Computed values

## Cl substituting for N in a stack of amorphous HfO2 sandwiched between TiN(001) electrodes, in the electrode's outer plane at interface 1, at a site bonded to 5 Ti, 8.6×10¹³ per cm²
LAK results
remark: one site in one model; not checked against measurements
formation energy at the electrode's Fermi level (against Cl2 molecules and N2 molecules): 2.07 eV